{"formula": "A15 V3Pt", "sg": "Pm-3n", "case": "Ga substituting for Pt, 1 in 8", "xc": "r²SCAN+rVV10", "density of states within about 0.4 eV of the Fermi energy [states/eV per atom]": 1.043}
{"formula": "CoNi4Si10", "sg": "I4/m", "case": "(100) surface, 8.5 Å film", "xc": "DFT (PBEsol)", "density of states within about 0.2 eV of the Fermi energy [states/eV per atom]": 0.357}
{"formula": "ZrPtAl", "sg": "P-62c", "case": "Pd replacing Pt (next to 6 Al and 3 Zr), 1 in 12", "xc": "hybrid DFT (HSE06)", "density of states within about 0.4 eV of the Fermi energy [states/eV per atom]": 0.299}
{"formula": "Sc2As", "sg": "P4/nmm", "case": "(101) surface plane, 13.9 Å film", "xc": "DFT (r2SCAN)", "E_vac − E_F [eV]": 3.06}
{"formula": "MnNi2", "case": "(001) film, about 11 Å thick ({100} on the underlying cubic axes), with Fe for the outermost Mn", "xc": "DFT (r2SCAN)", "E_vac − E_F [eV]": 4.77}
{"formula": "MgPt2Al", "sg": "I4/mmm", "case": "In replacing Mg, 1 in 8", "xc": "r²SCAN+SOC", "remark": "doubtful: it includes the strain energy of another functional's geometry", "substitution energy E_sub [eV]": 1.53}
{"formula": "CsCl2", "sg": "C2/m", "case": "(010) surface plane, 7.1 Å film", "xc": "DFT (PBEsol)", "avg. NN distance r_NN [angstrom]": 2.660, "slab thickness between the outermost nuclei [angstrom]": 4.500, "min. internuclear distance [angstrom]": 2.123}
{"formula": "Mg6Y2Zr", "sg": "P6/mmm", "xc": "r²SCAN+rVV10", "remark": "doubtful: it includes the strain energy of another functional's geometry", "ΔE_f [eV per atom]": -0.01}
{"formula": "Cr4ZnC2P", "sg": "P-6m2", "case": "(11-20) surface plane, 5.7 Å film", "xc": "HISS", "calculated band gap E_g [eV]": 0.00}
{"formula": "Na5HCl4", "sg": "I4/mmm", "case": "(100) surface plane, 5.9 Å film", "xc": "WC", "EA [eV]": 1.40}
{"formula": "Rh2Pd", "sg": "P-3m1", "case": "neutral B interstitial, 27-atom cell", "xc": "DFT (r2SCAN)", "largest displacement magnitude among host-lattice atoms [angstrom]": 0.122}
{"formula": "HfCrS2Te2", "sg": "P2/m", "case": "two-dimensional crystal, 2 layers", "xc": "rev-vdW-DF2", "density of states within about 0.2 eV of the Fermi energy [states/eV per atom]": 0.400, "spin polarisation near the Fermi level [%]": 53.43, "largest on-site spin moment [μ_B]": 2.579}